When a (100)-oriented ordered Ga0.4Al0.6Sb surface in C2, no. 5 (9.7 Å thick film) is calculated with PW91, the VBM depth below vacuum is 4.48 eV.

When a (11-20)-oriented HCdOCl surface in P63mc, no. 186 (5.5 Å thick film) is calculated with DFT (LDA), the VBM depth below vacuum is 7.52 eV.